| formula | space group | case | functional | remark | result |
|---|---|---|---|---|---|
| perovskite-phase SrTiO3 | - | (111) epitaxial film at a biaxial misfit strain of -1%, P-1 phase, pseudocubic axes chosen so that a ≤ b ≤ c | LDA | the same calculation in r2SCAN+rVV10 missed its lab check; functionals disagree on whether it's polar; the soft mode is very sensitive to the pseudopotentials; r2SCAN+rVV10 missed a lab check of how strain shifts anatase's soft mode; omits the quantum motion that keeps real SrTiO3 non-polar | soft-mode frequency (E ∥ a) 78 1/cm; soft-mode frequency ωs in the b direction 78 1/cm; soft-mode frequency ωs in the c direction 78 1/cm; soft-mode dielectric strength normalised to the sum over all polar phonons (E ∥ a) 0.59; soft-mode fraction of the ionic dielectric tensor component ε_ion,bb 0.58; proportion of the ionic dielectric response along c arising from the soft phonon 0.10 |
| TiAl3 (titanium trialuminide) | I4/mmm | Li_Al, lowest-energy inequivalent site | r2SCAN | - | Bader charge on Li 0.83 e; Li site moment, m(Li) 0.0 μB; relaxation volume 1.3 Å^3; shortest lithium-titanium distance 2.77 Å; shortest lithium-aluminum distance 2.84 Å |
| dissociation of adsorbed CH3NCH into adsorbed CH3NC and H on Si/Ti-terminated C54 TiSi2(131) (a < b < c setting) | - | - | harmonic transition-state theory on rev-vdW-DF2 | this method missed its lab check on barriers | log10 of the forward rate constant in s⁻¹ at 200 °C 7.5; log10 of the forward rate constant in s⁻¹ at 300 °C 8.7; log10 of the forward rate constant in s⁻¹ at 400 °C 9.5; log10 kb (s⁻¹ per site, unit coverages) at 300 °C 10.3 |
| 6-atom Ta cluster on bare θ-TaN(0001), ending in Ta | - | lowest-energy flat-lying configuration | PBEsol | - | shortest intracluster Ta–Ta distance 2.58 Å; shortest interatomic distance to Ta in the surface 2.65 Å; Q_Bader of the cluster -0.69 e; net spin magnetisation of the cluster by Hirshfeld partitioning 0.0 μB; adhesion energy from a single-point free-cluster reference at the supported geometry (positive if bound) 24.20 eV |
| anatase TiO2 with 1 Ti replaced by Si in a supercell of 8 formula units | - | space group P-42m, zero stress | r²SCAN+rVV10 | not checked against measurements | mean Ti–X distance (X = bonded atom) 1.940 Å; CN_eff(Ti) 5.9; mean Si–X distance (X = bonded atom) 1.801 Å; CN_eff(Si) 6 |
| bare W(110) | - | reaction [C5H7N2]* + Mo(CO)6 → [C5H7N2]Mo(CO)5* + CO at a full inhibitor layer of 1,3-dimethylimidazol-2-ylidene (bound by IMe → C5H7N2* + ½ H2; 3.4 per nm²), 1.48 nm² cell, gas at 10 Pa | transition-state theory on optB88-vdW//r²SCAN+rVV10 | not checked against measurements; from a constrained structure, not a true saddle; with estimated vibrations | log10 k_fwd (k_fwd in s⁻¹, adsorbed reactant) at 250 °C -24.7 |
| diamond-cubic germanium | - | In_Ge–H_i, at the measured lattice, charge 0, Cs symmetry, local vibrational mode: the 3rd highest of 3, a bend or wag of H across its bonds to Ge and In | r2SCAN | the cell may be too small | ν_harm 348 1/cm; harmonic mode frequency ω (64-site supercell, Brillouin zone sampled at one point) 368 1/cm |
| adsorbate-free Ir (111) facet | - | O atom (bonded to H and C, and to Ir of the surface) of intact adsorbed CF3COOH, adsorbed at an areal density of 0.98/nm² | r²SCAN on r²SCAN+rVV10 geometries | - | ground-state Bader charge of O -1.07 e; QTAIM charge of O in the presence of the core hole, including the hole's charge -0.74 e; adsorbate Bader electron gain in the core-hole state (overstates charge transfer) 0.58 |
| the aqueous conversion of [FeF2(OH)(H2O)3] (distorted octahedral, sextet) to [FeF2(OH)(H2O)] (tetrahedral, sextet) | - | balanced by liquid water | r²SCAN-D4/SMD//B3LYP-D4 with no outer waters | not checked against measurements | standard ΔG at 25 °C 11.9 kJ/mol |
| low-density a-InGaZnO4 model with ρ = 5.24 g·cm⁻³ | - | O atom (neighbours Zn at 1.92 Å (which has 3 O), In at 2.14 Å (5 O), Zn at 2.25 Å (4 O), In at 2.37 Å (3 O); 2.11 Å from the defect) at an O vacancy holding one H (charge -1; as H on metal; the missing O was bonded to 1 In, 1 Ga and 1 Zn; nearest metals Zn at 1.6 Å, Ga at 2.1 Å, In at 2.7 Å, In at 3.6 Å and In at 3.7 Å) | r²SCAN ΔSCF | not checked against measurements; a learned potential made the glass; metals trap two of the electrons, and in HSE06 such forms are almost never as stable as charge +1; includes a lasting rearrangement of the glass; without the cell's charged background, about 0.2 eV higher per unit of positive charge | oxygen 1s core-level binding energy minus its mean value in the film without defects -0.18 eV |
| Ba7Al13 | P-3m1 | after r2SCAN structural relaxation | LAK | - | average Fermi velocity 6.06 ×10⁵ m/s |
| isolated slab of 8 cation layers cleaved from bulk α-Al2O3 (corundum, R-3c) along the (0001) plane | - | orientation referred to a 4.8 Å × 4.8 Å × 13.0 Å cell, in-plane strain εxx = εyy = +2%, uncovered faces | r²SCAN+rVV10 | not checked against measurements | bulk in-plane stress parallel to the 4.84 Å cell axis at the film's strain (negative if compressive) 11.48 GPa; yy component of the bulk stress tensor at equal strain (x along the 4.84 Å cell vector, z along the film normal, positive for tension) 11.48 GPa; magnitude of σxy in the identically strained bulk (x along the 4.84 Å cell edge, y in-plane) 0.00 GPa; surface stress fxx (x along the 4.84 Å cell edge, tensile > 0) -4.31 N/m; surface stress σs perpendicular to the 4.84 Å cell vector (negative if compressive) -4.31 N/m; magnitude of the surface stress fxy (x along the 4.84 Å cell edge) 0.00 N/m |
| reaction [Hg(H2O)6]²⁺ + C2H3O2⁻ ⇌ [Hg(C2H3O2)(H2O)3]⁺ + 3 H2O in aqueous solution | - | ligand, in any protonation state: acetate | LC-ωPBE-D3(BJ)/SMD//B3LYP-D4 with no outer waters | the same calculation in ωB97M-V/SMD missed its lab check; the method's mean absolute error on like measurements is 8.8 log units | log K for binding at 25 °C 11.4 |
| gas-phase dissociative ionization e⁻ + Sc(vinyl)Cl2 → ScCl2 + C2H3⁺ + 2 e⁻ | - | - | r²SCAN-D4//ωB97X-D3(BJ) | not checked against measurements | reaction threshold energy from thermochemistry at 0 K 12.21 eV |
| an isolated pair of neutral Nb and W atoms | - | lowest electronic state found, the interaction energy over the bare nuclei's repulsion | scalar-relativistic r²SCAN | not checked against measurements | screening function at r = 0.8 Å 0.0111; screening function at r = 0.9 Å 0.00742; screening function at r = 1 Å 0.00491 |
| beta-trisilicon tetranitride | P63/m | Fe_i, total magnetic moment 3 μB for q = +1 and 2 μB for q = 0 | r2SCAN | - | generalised configuration coordinate offset ΔQ between the +1 and 0 charge states 0.70 amu^½ Å; max. atomic displacement, +1/0 0.04 Å |